Calculated properties

RbGaP (space group C2/m), neutral phosphorus self-interstitial, supercell size: 36 atoms by DFT-r2SCAN → calculated largest energy gap near the Fermi level 0.794 eV, calculated HOMO-LUMO energy gap ΔE_HL 0.000 eV
NiF3, (11-20) thin film, thickness: approx. 10 Å by DFT-PBEsol → net spin moment 0.25 μ_B/atom
HfTiGe (space group I4/mmm) by optB88-vdW → density of states within about 0.4 eV of the Fermi energy 0.888 states/eV per atom
CuMoO4-III (space group P-1), (010) face, t_film = 4.8 Å by DFT-HSE06 (remark: not the ground state; doubtful: two programs disagree under PBEsol) → largest atomic spin magnetic moment 0.776 Bohr magnetons
ordered Sn0.25Si1.75C (space group Cm) by DFT-PBEsol → mean bond length at the C site for 4-fold coordination 1.961 Å
BaSrZnAl (space group R3m), (11-20) surface, 6.7 Å film by DFT-PBEsol → surface energy 0.61 J m⁻²
Tl3Al2GaSe4Te2 (space group Cm) by rVV10 → formation energy referenced to the Cm phases of Tl3Ga3Se4Te2 and Tl3Al3Se4Te2 -16.92 meV atom⁻¹
ZrPd2Al5 (space group I4/mmm), (100) surface, 8.2 Å film by r2SCAN+D3(BJ)-ATM → WF 4.55 eV